Calculated properties

* reaction Co(iPr-amd)2(g) + 12 H2O2(g) → Co(s) + 12 CO2(g) + 4 HCN(g) + 27 H2(g), iPr-amd: N,N'-diisopropylacetamidinate: RPBE//rev-vdW-DF2 (remark: this method missed its lab check, putting depositions too far uphill) ZPE-uncorrected reaction energy (electronic energies only) -23.31 eV, Gibbs reaction energy at 200 °C, all gases at 1 bar each -46.94 eV, Gibbs reaction energy at 300 °C, all gases at 1 bar each -50.68 eV, Gibbs reaction energy at 400 °C, all gases at 1 bar each -54.46 eV
* the reaction Ru(dmbd)(CO)3(g) + 5 O3(g) → Ru(s) + 9 CO2(g) + 5 H2(g), dmbd: 2,3-dimethylbutadiene: RPBE//rev-vdW-DF2 (remark: this method missed its lab check, putting depositions too far uphill) ZPE-uncorrected reaction energy (electronic energies only) -36.84 eV, Gibbs reaction energy at 200 °C, all gases at 1 bar each -42.08 eV, Gibbs reaction energy at 300 °C, all gases at 1 bar each -43.03 eV, Gibbs reaction energy at 400 °C, all gases at 1 bar each -43.99 eV
* overall reaction Ti(CH3CH(CH3)O)4(g) + 4 SiH2I2(g) → TiSi2(s) + 2 SiI4(g) + 4 CH3C(CH3)O(g) + 6 H2(g): rev-vdW-DF2 (remark: this method missed its lab check, putting depositions too far uphill) ZPE-uncorrected reaction energy (electronic energies only) 5.16 eV, Gibbs reaction energy at 200 °C, all gases at 1 bar each 0.00 eV, Gibbs reaction energy at 300 °C, all gases at 1 bar each -0.91 eV, Gibbs reaction energy at 400 °C, all gases at 1 bar each -1.82 eV
* reaction Rh(cod)Cp(g) + 5/4 CH3OH(g) → Rh(s) + 13/8 cod(g) + 5/4 HCHO(g), cod: 1,5-cyclooctadiene: rev-vdW-DF2 (remark: this method missed its lab check, putting depositions too far uphill) ZPE-uncorrected reaction energy (electronic energies only) 0.83 eV, Gibbs reaction energy at 200 °C, all gases at 1 bar each 0.23 eV, Gibbs reaction energy at 300 °C, all gases at 1 bar each 0.12 eV, Gibbs reaction energy at 400 °C, all gases at 1 bar each 0.01 eV
* reaction Ni(Me-amd)2(g) + 2 Al(CH3)3(g) → Ni(s) + 2 Al(Me-amd)(CH3)2(g) + C2H6(g), Me-amd: N,N'-dimethylacetamidinate: rev-vdW-DF2 (remark: this method missed its lab check, putting depositions too far uphill) ZPE-uncorrected reaction energy (electronic energies only) -4.56 eV, Gibbs reaction energy at 200 °C, all gases at 1 bar each -4.15 eV, Gibbs reaction energy at 300 °C, all gases at 1 bar each -4.09 eV, Gibbs reaction energy at 400 °C, all gases at 1 bar each -4.03 eV
* the reaction W((CH3)3CN)2(N(CH3)2)2(g) + 9 H2(g) → W(s) + 2 N2(g) + 12 CH4(g): rev-vdW-DF2 (remark: this method missed its lab check, putting depositions too far uphill) ZPE-uncorrected reaction energy (electronic energies only) -6.73 eV, Gibbs reaction energy at 200 °C, all gases at 1 bar each -9.29 eV, Gibbs reaction energy at 300 °C, all gases at 1 bar each -9.96 eV, Gibbs reaction energy at 400 °C, all gases at 1 bar each -10.60 eV
* reaction Mo((CH3)3CN)2(N(CH3)2)2(g) + 4 Si2Cl6(g) → MoSi2(s) + 6 SiCl4(g) + 2 CH3C(CH2)CH3(g) + 2 CH3NCH2(g) + 2 H2(g) + N2(g): RPBE//rev-vdW-DF2 (remark: this method missed its lab check, putting depositions too far uphill) ZPE-uncorrected reaction energy (electronic energies only) 0.76 eV, Gibbs reaction energy at 200 °C, all gases at 1 bar each -5.26 eV, Gibbs reaction energy at 300 °C, all gases at 1 bar each -6.32 eV, Gibbs reaction energy at 400 °C, all gases at 1 bar each -7.38 eV
* the reaction PtF6(g) + 3 CH3CH2OH(g) → Pt(s) + 3 CH3CHO(g) + 6 HF(g): optB88-vdW//rev-vdW-DF2 (remark: this method missed its lab check, putting depositions too far uphill) ZPE-uncorrected reaction energy (electronic energies only) -5.74 eV, Gibbs reaction energy at 200 °C, all gases at 1 bar each -9.60 eV, Gibbs reaction energy at 300 °C, all gases at 1 bar each -10.31 eV, Gibbs reaction energy at 400 °C, all gases at 1 bar each -11.03 eV